Simulation summary

C14H30O22S2Zn (P-1) / DFT-HSE06 / calculated smallest valence-to-conduction band separation at the same k-point 3.87 eV / calculated electronic band gap E_g with SOC included 3.87 eV